InGaZnO₄ with an amorphous structure, Ga atom (bonded to 4 O; 3.91 Å from the defect) at an O vacancy holding one H (charge -1; as H on metal; the missing O was bonded to 2 Ga and 1 Zn; nearest metals Ga at 1.9 Å, Zn at 2.1 Å, Ga at 2.7 Å, Ga at 3.1 Å and Zn at 3.4 Å) by LAK on r2SCAN geometries (remark: such values missed their lab check; a learned potential made the glass; it may ionize in a larger cell; metals trap two of the electrons, and in HSE06 such forms are almost never as stable as charge +1) -> ⁷¹Ga quadrupole coupling C_Q (eQV_zz/h) -11.7 MHz
Ga₂O₃ with an amorphous structure, Ga atom (bonded to 5 O; 3.48 Å from the defect) at an O vacancy (charge +2; the missing O was bonded to 3 Ga; nearest metals Ga at 2.2 Å, Ga at 2.4 Å, Ga at 2.7 Å, Ga at 3.4 Å and Ga at 3.5 Å) by DFT (r2SCAN) (remark: such values missed their lab check; a learned potential made the glass) -> ⁷¹Ga quadrupole coupling C_Q (eQV_zz/h) -10.1 MHz, asymmetry parameter η of the electric field gradient tensor 0.81
amorphous In-Ga-Zn oxide (In:Ga:Zn = 1:2:1), Ga atom (bonded to 4 O at 1.82 to 1.85 Å), defect-free, quenched sample 2 by HSE06 on r2SCAN geometries (remark: such values missed their lab check; a learned potential made the glass) -> ⁷¹Ga quadrupole coupling C_Q (eQV_zz/h) -5.9 MHz
amorphous indium gallium zinc oxide with an atomic ratio of In:Ga:Zn = 1:3:6, Ga atom (bonded to 5 O at 1.86 to 2.03 Å), melt-quench model no. 2, without defects by r2SCAN with semicore states (remark: such values missed their lab check; a learned potential made the glass) -> ⁷¹Ga quadrupole coupling C_Q (eQV_zz/h) -14.4 MHz
amorphous indium gallium zinc oxide with an atomic ratio of In:Ga:Zn = 1:3:2, Ga atom (bonded to 4 O and 1 H; to 4 O without the defect; 1.83 Å from the defect) at an O vacancy holding one H (charge +1; as H on metal; the missing O was bonded to 1 In, 1 Ga and 2 Zn; nearest metals Ga at 1.8 Å, Zn at 1.9 Å, In at 2.4 Å, Zn at 2.6 Å and Ga at 3.6 Å) by DFT (r2SCAN) (remark: such values missed their lab check; a learned potential made the glass) -> ⁷¹Ga quadrupole coupling C_Q (eQV_zz/h) 14.7 MHz, asymmetry parameter η of the electric field gradient tensor 0.88
amorphous indium gallium oxide with an atomic In:Ga ratio of 1:1, Ga atom (bonded to 4 O at 1.84 to 1.89 Å), melt-quench model no. 3, without defects by r2SCAN with semicore states (remark: such values missed their lab check; a learned potential made the glass) -> ⁷¹Ga quadrupole coupling C_Q (eQV_zz/h) 14.6 MHz
amorphous indium gallium zinc oxide with an atomic ratio of In:Ga:Zn = 1:1:2, Ga atom (bonded to 4 O at 1.81 to 1.85 Å), melt-quench model no. 4, without defects by HSE06 on r2SCAN geometries (remark: such values missed their lab check; a learned potential made the glass) -> ⁷¹Ga quadrupole coupling C_Q (eQV_zz/h) -14.4 MHz
amorphous indium gallium zinc oxide with an atomic ratio of In:Ga:Zn = 5:1:6, Ga atom (bonded to 4 O; to 5 O without the defect; 3.85 Å from the defect) at an O vacancy (charge 0; the missing O was bonded to 1 In and 3 Zn; nearest metals In at 1.5 Å, Zn at 1.5 Å, Zn at 2.4 Å, Zn at 2.9 Å and In at 3.5 Å) by HSE06 on r2SCAN geometries (remark: such values missed their lab check; a learned potential made the glass; it may ionize in a larger cell) -> ⁷¹Ga quadrupole coupling C_Q (eQV_zz/h) 24.0 MHz
amorphous indium gallium oxide with an atomic In:Ga ratio of 1:2, Ga atom (bonded to 4 O; to 5 O without the defect; 3.63 Å from the defect) at interstitial H (charge +1; as a hydroxyl; nearest metals Ga at 2.5 Å, Ga at 2.6 Å, In at 2.7 Å, Ga at 2.7 Å and In at 2.9 Å) by LAK on r2SCAN geometries (remark: such values missed their lab check; a learned potential made the glass; includes a lasting rearrangement of the glass) -> ⁷¹Ga quadrupole coupling C_Q (eQV_zz/h) -9.8 MHz
amorphous In-Ga oxide (In:Ga = 3:1), Ga atom (bonded to 4 O at 1.83 to 1.88 Å), defect-free, quenched sample 4 by LAK on r2SCAN geometries (remark: such values missed their lab check; a learned potential made the glass) -> ⁷¹Ga quadrupole coupling C_Q (eQV_zz/h) 14.2 MHz
amorphous gallium zinc oxide with an atomic Ga:Zn ratio of 2:1, Ga atom (bonded to 4 O; 2.37 Å from the defect) at an O vacancy holding one H (charge +1; as H on metal; the missing O was bonded to 2 Ga and 2 Zn; nearest metals Ga at 1.8 Å, Zn at 2.1 Å, Ga at 2.4 Å, Zn at 2.6 Å and Ga at 3.4 Å) by HSE06 on r2SCAN geometries (remark: such values missed their lab check; a learned potential made the glass; the sign means little, as η is near 1) -> ⁷¹Ga quadrupole coupling C_Q (eQV_zz/h) -24.6 MHz
amorphous gallium zinc oxide with an atomic Ga:Zn ratio of 1:2, Ga atom (with a share of the trapped electrons; neighbours O at 1.89, 1.94 and 1.97 Å; nearest metal Zn at 2.36 Å; 2.51 Å from the defect) at interstitial H (charge -1; as a hydroxyl; nearest metals Ga at 2.3 Å, Ga at 2.5 Å, Ga at 2.6 Å, Zn at 3.1 Å and Zn at 3.1 Å) by LAK on r2SCAN geometries (remark: such values missed their lab check; a learned potential made the glass; metals trap two of the electrons, and in HSE06 such forms are almost never as stable as charge +1) -> ⁷¹Ga quadrupole coupling C_Q (eQV_zz/h) -26.3 MHz, asymmetry parameter η of the electric field gradient tensor 0.32
amorphous indium gallium zinc oxide with an atomic ratio of In:Ga:Zn = 2:3:1, Ga atom (bonded to 4 O at 1.83 to 1.91 Å), melt-quench model no. 1, without defects by LAK on r2SCAN geometries (remark: such values missed their lab check; a learned potential made the glass) -> ⁷¹Ga quadrupole coupling C_Q (eQV_zz/h) 20.8 MHz
amorphous indium gallium zinc oxide with an atomic ratio of In:Ga:Zn = 2:1:1, Ga atom (bonded to 4 O at 1.79 to 1.88 Å), melt-quench model no. 7, without defects by HSE06 on r2SCAN geometries (remark: such values missed their lab check; a learned potential made the glass) -> ⁷¹Ga quadrupole coupling C_Q (eQV_zz/h) -13.9 MHz
amorphous indium gallium oxide with an atomic In:Ga ratio of 1:5, Ga atom (bonded to 5 O at 1.89 to 2.10 Å), melt-quench model no. 1, without defects by HSE06 on r2SCAN geometries (remark: such values missed their lab check; a learned potential made the glass) -> ⁷¹Ga quadrupole coupling C_Q (eQV_zz/h) 11.4 MHz
amorphous Ga-Zn oxide (Ga:Zn = 1:1), Ga atom (bonded to 5 O; to 4 O without the defect; 3.72 Å from the defect) at interstitial H (charge -1; as H on metal; nearest metals Zn at 1.6 Å, Ga at 2.2 Å, Ga at 2.4 Å, Ga at 2.9 Å and Ga at 3.0 Å) by HSE06 on r2SCAN geometries (remark: such values missed their lab check; a learned potential made the glass; usually not the lowest form at this charge) -> ⁷¹Ga quadrupole coupling C_Q (eQV_zz/h) -11.1 MHz